Calculated properties

With LDA, we obtain for Sc2InAlO6 (R3) a heat of formation of -3.28 eV atom⁻¹.

Calculations on TaNbO3 (Cm) with PBEsol yield a cell volume per atom of 11.3 Å3/atom.